First-principles data

Compound  System  Method  Remark  Adsorption energy with surface reaction, referenced to the gas-phase molecule (exothermic negative) [eV]
CH2 adsorbed on Cl-terminated Si(100)-(2×1) with one Cl per dimer atom  coverage 0.85 per nm², reacted: its C on 2 Si, inserted into a surface bond, and in the surface 1 Si-Si bond opened  r²SCAN+rVV10  not checked against measurements; other products may be lower  -4.76
ZrCl4/a-SiO2 (dried surface, strained exposed Si, 1.4 free OH nm⁻²)  coverage 0.69 per nm², reacted: split into ZrCl3 (on O) and Cl (on Si), 1 Zr-Cl bond opened  ωB97M-V//r²SCAN+rVV10  the same calculation in r2SCAN+rVV10 missed its lab check; one small patch, and a learned potential made the glass; the surface is metastable, as it has a lower form; other products may be lower  -2.95